r2SCAN+U predicts that FeVMoO7 in P-1 has a net moment of 0.00 μB/atom. r2SCAN+rVV10 predicts that C12H12BF2N3O in P-1 has an electron density of states mass of 5.3 m_e, an effective density of conduction states at 300 K of 3e+20 per cm³, a distance to the next conduction band of 0.11 eV, a hole mass of 5.9 m_e, a hole density of states mass of 6.3 m_e and an effective density of valence states at 300 K of 4e+20 per cm³. r²SCAN predicts that K2Li2ThO4 in C2/m has an energy above hull of 49 meV/atom, a cohesive energy of 4.95 eV/atom, a density of 4.68 g/cm³ and a formation energy with spin-orbit coupling of -2.488 eV/atom. r²SCAN predicts that Ca2TiNi3As4 in P-4m2 has a volume of 17.1 Å³/atom.